Simulation summary

* adsorbate-free Cu(111) surface, ordered monolayer of the amine C4H11N (R-NH2 → RNH2*, R = butyl), 3.64 molecules per nm², 1 per cell: optB88-vdW on rev-vdW-DF2 geometries (remark: not checked against measurements) ΔE$_{rxn}$ per molecule (vs uncoated surface + gas, negative if favourable) -1.01 eV